monolayer 1T-PtS2 by r2SCAN+rVV10 (remark: a thin slab's edges, which may be those of its other face) => valence band maximum relative to the vacuum level -6.68 eV, conduction band minimum relative to the vacuum level -4.60 eV